Calculations on Cs3KAu2O [Immm] with DFT-r2SCAN yield a mean net atomic charge of Cs from Bader analysis of 0.76 e, a mean net atomic charge of K from Bader analysis of 0.80 e, a mean net atomic charge of Au from Bader analysis of -0.81 e and a mean net atomic charge of O from Bader analysis of -1.46 e. With r2SCAN+rVV10, we obtain for the 237Np Mössbauer spectrum of K3Bi2NpTe6 [C2/m] a chemical isomer shift of neptunium with respect to NpAl2 of 23 mm/s. Calculations on NbRhGe [P-6m2] with DFT-r2SCAN yield a R at λ = 450 nm of 59 %, a R at λ = 550 nm of 59 %, a R at λ = 633 nm of 54 % and a R at λ = 650 nm of 54 %. With DFT-r2SCAN, we obtain for Y2NiAg [P4/mmm] an interband ε_2 at 0.5 eV of 30, an interband ε_2 at 0.75 eV of 20, an interband ε_2 at 1 eV of 18, an interband ε_2 at 1.25 eV of 12, an interband ε_2 at 1.5 eV of 9.4 and an interband ε_2 at 2 eV of 8.4. Calculations on K3Y3TeS8 [R-3m] with r2SCAN+rVV10 yield a splitting of the top two valence bands of 0.65 eV. Calculations on IrPtGe6S2 [P-1] with DFT-r2SCAN yield a CIELAB lightness L* of 75, a CIE a* of -1, a CIELAB yellow-blue coordinate b* of 0.00 and a CIE 1976 a,b chroma of 1. Calculations on ordered Sr0.625Ca0.375Te [R-3m] with DFT-HSE06 yield a calculated E_g of 2.36 eV. With DFT-HSE06, we obtain for CsKTlCl3 [P2_1/m] a calculated E_g of 4.27 eV.